First-principles data

- tetragonal GaAl2P2As [I-4m2]: DFT-PBEsol a 3.912 Å, c-axis length 16.58 Å, density 3.410 g/cc, average nearest-neighbor distance ⟨dNN⟩ 2.385 Å